With HSE, we obtain for Znᵢ in boron nitride (F-43m) (neutral) (remark: from a small supercell, whose images affect the defect strongly) a shortest Zn–N interatomic distance of 1.78 Å, a Zn–N stretching force constant for the nearest N atom of 23.0 eV/Å², an interatomic distance r_Zn–N (2nd nearest N) of 1.79 Å, a bond-stretching force constant between zinc and its 2nd closest nitrogen atom of 21.5 eV/Å², a Zn–N distance (3rd nearest N atom) of 1.81 Å and a Zn–N stretching force constant for the 3rd nearest N atom of 19.4 eV/Å².
Calculations on La on Zr's site next to a vacancy of O in ZrSiO4 (I41/amd) (charge -2, spin 1/2, about Cs symmetry, nucleus: Si with 3 O at 1.69 to 1.72 Å, 3.03 Å from the atom with the most spin) with HSE yield a net spin within the atom's Voronoi cell of 0.100 electrons, an integrated s spin density inside the atomic PAW sphere of 0.013 electrons, a local p-channel spin population (PAW-sphere projection) of 0.008 electrons and a d-orbital spin population in the atom's PAW sphere of 0.010 electrons.
Calculations on an ordered monolayer of the thiol C18H38S (R-SH → RS* + H*, R = octadecyl, H* on a surface anion) on bare (0001)-oriented α-Al₂O₃ substrate (2.56 molecules per nm², 1 per cell) with optB88-vdW on rev-vdW-DF2 geometries (remark: this kind of calculation missed its lab check; such changes were mostly too negative) yield a coating-induced vacuum level shift without band bending of 0.83 eV.
With r2SCAN+rVV10, we obtain for the band of the bend of SiH bonded to Ge and two Si (mixed with the bend of SiH bonded to three Si; 2 modes per cell) at the reacting site after the step SiHCl3(g) → SiHCl2* + Cl* (at two bonded surface atoms (bare Ge and bare Ge)) on Si(110) surface with all other sites capped by H (1.3 nm² cell) (remark: the product may have lower forms) a harmonic wave number of the lowest-energy mode in the band of 617 1/cm and a harmonic frequency ω of the band's highest-frequency mode of 631 1/cm.
With LC-ωPBE-D3(BJ)/SMD//B3LYP-D4, we obtain for the attack of aqueous F⁻, accompanied by NH₄⁺, on SiGe (modeled by the Si(OH)₃-GeH₃ cluster) with rupture of the Si–Ge bond (3 further explicit waters, etchant at 1 mol/L, its parts already together, associative path) (remark: this method missed its lab check) a Gibbs free energy of the product complex relative to the separated reactants at 25 °C of -68.3 kJ/mol.
With HSE, we obtain for oxygen vacancy (V_O) in the vicinity of the Al₂O₃/Ge(001) interface (0.6 Å into the amorphous Al2O3 from interface 2, the lower (001) face of Ge against Al2O3, at a site bonded to 1 Al + 2 Ge) (remark: one site in one model; a metastable level; includes a wider rearrangement of the stack; not converged with the cell's size; this method missed its lab check; includes rebonding) an ε_vert(-1→-2) − EV(Ge) of 0.73 eV, a lattice relaxation energy following the vertical -1 → -2 transition of 0.53 eV and a configuration coordinate displacement ΔQ for the -1/-2 transition of 19.1 amu^½ Å.
With TASK on r2SCAN+rVV10 geometries, we obtain for 2H-MoTe₂:Sb (P63/mmc, [Sb] = 2.6×10²⁰ cm⁻³, 1% of Te sites) (bulk layered crystal, periodic array of neutral dopants, at the undoped r2SCAN+rVV10 lattice, no spin-orbit coupling) (remark: not checked against measurements; the sampled k-points may miss some valleys) an E_VBM − EF of 0.068 eV and a depth of EF below the CB edge of 1.127 eV.
Calculations on In on Zn's site next to a vacancy of Zn in wurtzite ZnO (P63mc) (net spin 1 μB at charge 0 and 0 μB at charge -1) with r²SCAN yield a configuration coordinate displacement ΔQ for the 0/-1 transition of 1.06 amu^½ Å and a maximum ionic displacement between the 0 and -1 charge states of 0.05 Å.
Calculations on the reaction iPr-amd* → CH3CH(CH3)NCCH3* + CH3CH(CH3)N* on Ni/Si-terminated NiSi(010) (axes b < a < c) (iPr-amd: N,N'-diisopropylacetamidinate) with harmonic transition-state theory on r2SCAN+rVV10//rev-vdW-DF2 (remark: the same calculation in rev-vdW-DF2 missed its lab check on barriers) yield a log10 kf(200 °C) in s⁻¹ of 4.6, a log10 kf(300 °C) in s⁻¹ of 6.0, a log10 kf(400 °C) in s⁻¹ of 7.0 and a common logarithm of the rate constant of the back reaction in s⁻¹ per site, at 300 °C and unit coverages of -3.4.
Calculations on F⁻-assisted Ge–Si bond oxidation by H₂O₂ in water for the GeH(SiH₃)(OH)-SiH₃ cluster model of SiGe (3 further explicit waters, etchant at 1 mol/L, its parts already together, multistep oxidation) with ωB97M-V/SMD//B3LYP-D4 (remark: this method missed its lab check) yield a relative electronic energy of the product complex (separated reactants set to zero) of -491.0 kJ/mol.
With RPBE//rev-vdW-DF2, we obtain for MoOI2 adsorbed on Mo/Si-terminated tetragonal MoSi2(110) (remark: the same calculation in rev-vdW-DF2 missed its lab check) an adsorption energy (negative values indicate binding) of -3.31 eV and an E_form using solid Mo and HI, H₂O and H₂ gases as references of -2.88 eV.
With r²SCAN, we obtain for S on C's site next to interstitial C in C (Fd-3m) (charge +2, C1 symmetry, further mode above the host's phonon bands: the only one, largest on a C with 4 C as neighbours) a harmonic frequency ω of 1386 1/cm.